Simulation summary

Compound	Symmetry	Theory	Optical reflectivity R at 450 nm [%]	Optical reflectivity R at 550 nm [%]	Optical reflectivity R at 633 nm [%]	Optical reflectivity R at 650 nm [%]
monoclinic La8In	C2/m	r2SCAN	69	72	70	70
stannite-type CZTSe	-	r2SCAN	25	26	25	25
orthorhombic Ca3Mg4Si4	Immm	r2SCAN	59	54	50	49
tetragonal Zr4RuIr3	I4/mmm	r2SCAN	44	48	55	56
cubic AgGa7	Fm-3m	r2SCAN	91	91	90	90
monoclinic Y2HfNbN4	P2/m	r2SCAN	23	57	68	69
cubic Mo3Al2C	P4_132	r2SCAN	48	50	58	59
cubic BaPtP	P2_13	r2SCAN	42	42	37	36
rhombohedral Bi6TaO12	R-3	r2SCAN	18	16	15	14
Mg4Pt5Cu	P4/mmm	r2SCAN	59	60	62	62
tetragonal BaPd2Sb2	I4/mmm	r2SCAN+rVV10	38	42	44	45
rhombohedral LaIrCuZn	R3m	r2SCAN	55	56	60	59
tetragonal NiIrGa2	P4/mmm	r2SCAN	39	45	47	50
tetragonal Ba2Mg3AuSn4	P-4m2	r2SCAN	56	48	42	42
monoclinic Ti2Nb2Mo3	C2/m	r2SCAN	57	59	62	62
orthorhombic GeAsTe2	Pmmm	r2SCAN+rVV10	84	84	85	84
tetragonal Ca2CuSn	P4/mmm	r2SCAN	46	57	67	69
tetragonal TaAuAl	P4/nmm	r2SCAN	48	57	56	56
tetragonal Co3NiPt4	I4/mmm	r2SCAN	65	64	66	65
orthorhombic Ru3Rh	Pmm2	r2SCAN	73	74	71	70
tetragonal RuRhAl2	P4/mmm	r2SCAN	42	41	35	35
tetragonal SrCu4Sn2	I4/mcm	r2SCAN	53	51	50	49
orthorhombic Pd7Al2Si2	Imm2	r2SCAN	49	54	54	54
tetragonal CaRuIrAs2	I-4m2	r2SCAN	45	45	48	49